Compound & Symmetry & Theory & Remark & Magnetic moment [μB/atom] \\
\hline
Hf$_{4}$PdC$_{3}$ & P6$_{3}$/mmc & r2SCAN & - & 0.00 \\
CrIr$_{3}$ & Pm$\bar{3}$m & r2SCAN & - & 0.33 \\
Nd$_{8}$AlCr$_{7}$O$_{24}$ & P$\bar{1}$ & r2SCAN+U & 4f moments left out & 0.07 \\
Ba$_{4}$GaTaO$_{8}$ & Cmmm & r2SCAN & - & 0.00 \\
Lu2IrGa8 & P4/mmm & r2SCAN & - & 0.00 \\
Ti$_{3}$Se$_{4}$ & C2/m & r2SCAN+rVV10 & the magnetic order is undecided & 0.00 \\
ZrSnSe$_{4}$ & Imm2 & HSEsol & - & 0.00 \\
Rb$_{2}$As$_{3}$ & Fmmm & r2SCAN+rVV10 & - & 0.00 \\
Rb$_{24}$La$_{7}$MoSb$_{16}$O$_{48}$ & P$\bar{3}$m1 & r2SCAN & the magnetic order is undecided & 0.03 \\
MgPd$_{2}$Ag & I4/mmm & r2SCAN & - & 0.00 \\
HgMnCl4 & R-3m & r2SCAN+rVV10 & the magnetic order is undecided & 0.83 \\
Hf5NiSn3 & P63/mcm & LDA & - & 0.00 \\
powellite (calcium molybdate) & - & HSE06 & - & 0.00 \\
Ca$_{4}$Bi$_{2}$O$_{9}$ & P$\bar{3}$c1 & HSE06 & - & 0.00 \\
MnCo$_{3}$Al$_{2}$ & P4/mmm & r2SCAN & the magnetic order is undecided & 0.00 \\
Cs$_{6}$OCl$_{4}$ & R$\bar{3}$c & r2SCAN+rVV10 & - & 0.00 \\
ordered CsSmGe$_{0.875}$Si$_{0.125}$Se$_{4}$ & P1 & HSEsol & 4f moments left out & 0.00 \\
LaBiOSe$_{2}$ & P4/nmm & rev-vdW-DF2 & - & 0.00 \\
LiHf$_{4}$N$_{5}$ & I4/m & r2SCAN & - & 0.00 \\
ordered Cd$_{0.2}$Zn$_{0.8}$Se$_{0.8}$S$_{0.2}$ & Imm2 & r2SCAN+rVV10 & - & 0.00 \\
BaMg11 & I41/amd & r2SCAN & - & 0.00 \\
Pd$_{2}$Te$_{3}$ & R$\bar{3}$m & r2SCAN+rVV10 & - & 0.00 \\
Ag$_{12}$Zn$_{11}$In$_{12}$HfSe$_{36}$ & P1 & r2SCAN+rVV10 & - & 0.00 \\
Li2ScIn2 & R-3m & r2SCAN & - & 0.00 \\